Computed values

DFT (r2SCAN) gives a (0001)-oriented surface of Al6ScZr7 in No. 187 a surface energy γ of 2.07 J/m2.
DFT (r2SCAN) predicts that a (110)-oriented surface of Al2SiTi in No. 119 has a surface energy γ of 1.54 J/m2.
r2SCAN+rVV10 gives Ba2SrAs4 in Fdd2 a net magnetization of 0.00 μB per atom.
DFT (r2SCAN) predicts that BiSb3Y4 in No. 166 has a volumetric mass density of 6.36 g/cm³, an energy above the convex hull of competing phases of 1 meV atom⁻¹, a cohesive energy per atom of 4.63 eV atom⁻¹ and a DOS at the Fermi level of 0.11 per eV per atom.
DFT (r2SCAN) gives W3Al in Pm-3n a volumetric mass density of 15.63 g/cm³, an energy above the convex hull of competing phases of -13 meV atom⁻¹, a cohesive energy per atom of 6.96 eV atom⁻¹ and a DOS at the Fermi level of 0.39 per eV per atom.
RPBE predicts that the (001) surface of Rb2Rh4SiAs3 in Amm2 (slab: large) has an adsorption energy of atomic carbon at the GGA-RPBE level of 3.82 eV, a ΔE_CH3* (RPBE) of 0.77 eV and a RPBE adsorption energy difference ΔE_C − ΔE_CH3 of 3.05 eV.
HSE06+D3 predicts that HgMo2Te4 in No. 164 has a calculated electronic band gap of 0.96 eV.
r2SCAN+U gives O12Sr3V5 in No. 230 a shear modulus of 58 GPa and a modulus of elasticity of 150 GPa.
r2SCAN+rVV10 gives silver in an interstitial position (Ag_i) in Hg9K7MoS20Tl3 in No. 5 a binding energy of a single interstitial Ag atom of -1.00 eV, a V(host + one Ag atom) − V(host) of 36.7 Å3 and a difference in total cell magnetic moment (with minus without one interstitial Ag atom) of 0.99 Bohr magnetons.
DFT (r2SCAN) predicts that LiWO3 in P-1 has a volumetric mass density of 7.44 g/cm³, an energy above the convex hull of competing phases of 51 meV atom⁻¹ and a cohesive energy per atom of 5.89 eV atom⁻¹.
DFT (r2SCAN) gives LiAlSiO4 in Pc a net magnetization of 0.00 μB per atom.
DFT (r2SCAN) gives Ca3Ge12Ir4Mg in No. 223 a cell volume per atom of 18.4 Å^3/atom.
hybrid DFT (HSE06) gives CdSn3O7 in P-1 a calculated electronic band gap of 2.55 eV.
DFT (r2SCAN) gives AuFe2 in No. 139 a formation energy of 0.09 eV atom⁻¹.
DFT (r2SCAN) predicts that a (10-1)-oriented surface of AlGe2Pt4Si in No. 4 has a surface energy γ of 1.24 J/m2.
DFT (r2SCAN) predicts that a neutral beryllium vacancy (V_Be) in Be3K4O5 in No. 15 (Be-rich growth conditions) has a defect formation energy of 7.46 eV.
hybrid DFT (HSE06) gives Lu4MgAl6O16 in C2/m a calculated minimum vertical gap between the valence and conduction bands of 5.61 eV.
DFT (r2SCAN) predicts that Sr3PdO4 in P2/m has an incompressibility of 102 GPa.
DFT (r2SCAN) predicts that HNa2NdO4Si in No. 140 has a formation energy of -2.48 eV atom⁻¹.
r2SCAN+rVV10 gives GeHg4S6 in No. 9 a volumetric mass density of 6.82 g/cm³, an energy above the convex hull of competing phases of 18 meV atom⁻¹ and a cohesive energy per atom of 2.58 eV atom⁻¹. In experiments on it, the density is 6.92 g/cm³ (low-temperature monoclinic, calculated from lattice parameters, X-ray density).
DFT (r2SCAN) gives Cd29Li2Sn2Te32 in No. 115 an incompressibility of 38 GPa.
DFT (r2SCAN) gives FeGdMg11O36Si11 in No. 1 a formation energy of -2.87 eV atom⁻¹.
r2SCAN+rVV10 gives a (10-10)-oriented surface of Ge3Na2Th3 in No. 193 a surface energy γ of 0.95 J/m2.
r2SCAN+U gives Nd2Ti2O7 in Fd-3m an incompressibility of 197 GPa.